Crystal; Space group; Case; Method; E_vac − E_CBM [eV]; experiment
Al5P2As3; R3m; (11-20) surface, 6.0 Å film; PBE; 5.06; -
Al2CS; R3m; (11-20) surface, 8.7 Å thick layer; HSE06@PBE; 3.73; -
stishovite (SiO2); P42/mnm; (1 1 0) surface, 12.0 Å thick layer; r2SCAN; 3.46; SiO2 (phase not stated): electron affinity = 0.9 eV
InGaAlP3; P3m1; (11-20) surface, 5.9 Å thick layer; PBE+D3; 4.91; -